Computed values

| Compound | System | Method | Remark | Result |
|---|---|---|---|---|
| splitting of surface-bound BN into adsorbed boron and nitrogen atoms on Si-terminated tetragonal MoSi2(112) | - | optB88-vdW//rev-vdW-DF2 | not checked against measurements; the surface itself rearranges; an adsorbed atom has sunk below the surface | energy of reaction with all species adsorbed separately -0.19 eV |
| a-SiO2 (4.1 Si-CH3/nm²) | Si atom (in a molecule with no bond to the surface; bonded to 4 O) of intact adsorbed Si(OEt)4, coverage 0.69 per nm² | r²SCAN ΔSCF on r²SCAN+rVV10 geometries | not checked against measurements; one small patch, and a learned potential made the glass | core-level Si 2p3/2 binding-energy shift (relative to Si bonded to 4 O in gaseous Si(OEt)4) -0.62 eV; initial-state part of the Si 2p3/2 shift (relative to Si bonded to 4 O in gaseous Si(OEt)4) -0.02 eV; final-state (screening) part of the Si 2p3/2 shift (relative to Si bonded to 4 O in gaseous Si(OEt)4) -0.60 eV |
| the gas-phase dissociative electron attachment e⁻ + Ru(EtCp)Et → RuEt⁻ + EtCp | - | B2GP-PLYP-D3(BJ)//ωB97X-D3(BJ) | not checked against measurements | thermodynamic threshold (T = 0 K) 4.04 eV |
| a-WO3 with 4.1 OH/nm² (W native oxide model) | reaction O-H* + MoO2Cl2 → O-MoOCl2(OH)*, 1.46 nm² cell | rev-vdW-DF2//r²SCAN+rVV10 | r2SCAN+rVV10 missed its lab check on barriers; one patch of a glass that a learned potential made | reaction barrier from the adsorbed state 0.21 eV; apparent activation energy relative to the separated reactants -0.33 eV |